DFT results

We ran HSE06 hybrid DFT on AgMg2GaS4 (space group I-42m) and found that its V/N is 22 Å³/atom.
When CsAcSeTe (space group R3m) (-2.4% strain along [0001], no Poisson relaxation) is calculated with HSE06 hybrid DFT, the calculated band gap is 2.7 eV.